According to DFT (PBEsol), NbTi3O8 (C2/m, monoclinic) has a mean distance from the Ti site to its 6 nearest neighbours of 1.974 Å.

According to rev-vdW-DF2, W2Ti2STe7 (Cm, monoclinic) has a mean distance from the Ti site to its 6 nearest neighbours of 2.743 Å.

At the DFT (PBE) level, Ta4NbTiC4 (C2/m) shows a mean distance from the Ti site to its 6 nearest neighbours of 2.225 Å.

At the rev-vdW-DF2 level, TiPS3 (C2/m, monoclinic) shows a mean distance from the Ti site to its 6 nearest neighbours of 2.498 Å.

According to PBE+D3(BJ), ordered Zr0.5Ti0.5Cl4 (P2, monoclinic) has a mean distance from the Ti site to its 6 nearest neighbours of 2.380 Å.

At the DFT (PBEsol) level, Sr2HfTiO6 (C2/m, monoclinic) shows a mean distance from the Ti site to its 6 nearest neighbours of 1.961 Å.

According to DFT (PBE), TiZr5N6 (C2/m) has a mean distance from the Ti site to its 6 nearest neighbours of 2.232 Å.

According to PBE+D3(BJ), TiCl4 (P2/c, monoclinic) has a mean distance from the Ti site to its 6 nearest neighbours of 2.372 Å.

According to PBE+D3(BJ), TiPtS4 (P2/m) has a mean distance from the Ti site to its 6 nearest neighbours of 2.428 Å.